Simulation summary

PBE0@PBE run on B2NSb, sheet finished: ionization potential (IP) = 5.26 eV
r²SCAN+rVV10 run on HfSe6Sn2, sheet finished: ionization potential (IP) = 6.24 eV
HSE12s run on ordered GeSe0.5Te0.5, sheet (remark: doubtful) finished: ionization potential (IP) = 4.28 eV
r²SCAN run on ScSb3Se4Te2, sheet (remark: doubtful) finished: ionization potential (IP) = 5.86 eV
HSE06@PBE run on Se2SnZn, sheet, isotropic in-plane strain of +3.6% (remark: doubtful) finished: ionization potential (IP) = 5.91 eV
r²SCAN run on Sb2S3, sheet, +0.8% uniaxial strain along a shortest lattice vector finished: ionization potential (IP) = 5.69 eV
LDA run on ordered W0.5Mo0.5O3, sheet, isotropic in-plane strain of +1.6% (remark: doubtful) finished: ionization potential (IP) = 8.36 eV
r²SCAN run on ordered Hf0.25Zr0.25Ti0.5Se2, sheet, uniaxial ΔL/L0 = +0.5% along the in-plane direction orthogonal to a shortest lattice vector finished: ionization potential (IP) = 5.67 eV